{"compound": "gaseous Mg(CF3)Cl⁺", "system": "doublet, cation of: chloro(trifluoromethyl)magnesium", "method": "ωB97X-D3(BJ)", "zero point energy (ZPE) [eV]": 0.402, "lowest harmonic vibrational frequency [cm^-1]": 18, "largest harmonic wavenumber [cm^-1]": 1360}
{"compound": "O adatom on clean Ta(110)", "system": "coverage 0.81 per nm²", "method": "rev-vdW-DF2", "remark": "the same calculation in r2SCAN+rVV10 missed its lab check", "E_ad (negative values indicate attraction to the surface) [eV]": -8.14, "ΔE_ads relative to ½ O₂(g) [eV]": -5.06}